[r2SCAN] CaF2 [Fm-3m], self-trapped hole: self-trapping energy = 1.76 eV, level energy relative to the VBM (E − E_VBM) = 4.65 eV, energy cost of the lattice distortion = 2.89 eV, hopping activation energy Ea = 0.17 eV